trigonal NiPt2P6 [#147] by r²SCAN => rigidity modulus 126 GPa, Young modulus 306 GPa